| formula | symmetry | case | theory | calculated electronic band gap [eV] |
|---|---|---|---|---|
| ordered Sn0.5Si4.5C | P3 | (0001) plane strained biaxially by +2% | GFN1-xTB (tight binding) | 0.68 |